According to B2GP-PLYP-D3(BJ)//ωB97X-D3(BJ), the electron-impact fragmentation of NiCl2 gas into the cation NiCl⁺ and the atomic anion Cl⁻ (remark: not checked against measurements) has a thermochemical threshold energy at 0 K of 9.47 eV.
At the PBE0-D3(BJ)//ωB97X-D3(BJ) level, the gas-phase dissociative ionization e⁻ + dmap → (CH3)2NCH2C(O)CH3⁺ + H + 2 e⁻ (parent molecule: 1-dimethylamino-2-propoxyl radical) (remark: not checked against measurements) shows a thermochemical threshold energy at 0 K of 8.18 eV.
According to CCSD(T)//ωB97X-D3(BJ), the gas-phase dissociative ionization e⁻ + InEt3 → InEt2 + C2H5⁺ + 2 e⁻ (remark: not checked against measurements) has a thermochemical threshold energy at 0 K of 10.57 eV.
According to ωB97M-V//ωB97X-D3(BJ), the gas-phase ion-pair formation e⁻ + SnCl3(dmae) → SnCl3⁻ + dmae⁺ (rearranged) + e⁻ (dmae: 2-dimethylaminoethoxo) (remark: not checked against measurements) has a thermochemical threshold energy at 0 K of 4.48 eV.
According to CCSD(T)//ωB97X-D3(BJ), the dissociation of an isolated AsHF2 molecule into AsF2 and H⁻ upon capture of a free electron (remark: not checked against measurements) has a thermochemical threshold energy at 0 K of 2.16 eV.
At the PBE0-D3(BJ)//ωB97X-D3(BJ) level, the process SbBr2(g) + e⁻ → SbBr(g) + Br⁺(g) + 2e⁻ (remark: not checked against measurements) shows a thermochemical threshold energy at 0 K of 14.47 eV.
At the PBE0-D3(BJ)//ωB97X-D3(BJ) level, the gas-phase dissociative electron attachment e⁻ + Sr(allyl)2 → Sr(allyl) + allyl⁻ (remark: not checked against measurements) shows a thermochemical threshold energy at 0 K of 1.91 eV.
At the B2GP-PLYP-D3(BJ)//ωB97X-D3(BJ) level, the gas-phase dissociative electron attachment e⁻ + TeCl2 → TeCl + Cl⁻ (remark: not checked against measurements) shows a thermochemical threshold energy at 0 K of -1.04 eV.
At the ωB97M-V//ωB97X-D3(BJ) level, the gas-phase dissociative ionization e⁻ + NbF5(AsH3) → NbF4(AsH3)⁺ + F + 2 e⁻ (remark: not checked against measurements) shows a thermochemical threshold energy at 0 K of 12.69 eV.
At the ωB97M-V//ωB97X-D3(BJ) level, e + ReOF → F + ReO+ + 2e (dissociative ionization, gas phase) (remark: not checked against measurements; a ground state's spin is unsure) shows a thermochemical threshold energy at 0 K of 14.51 eV.
According to B2GP-PLYP-D3(BJ)//ωB97X-D3(BJ), GaF2⁻ formation through loss of neutral OH in DEA to gaseous GaF2(OH) (remark: not checked against measurements) has a thermochemical threshold energy at 0 K of 1.41 eV.
According to PBE0-D3(BJ)//ωB97X-D3(BJ), the gas-phase DEA reaction TaHCl4 + e⁻ → TaHCl3⁻ + Cl (remark: not checked against measurements) has a thermochemical threshold energy at 0 K of 2.36 eV.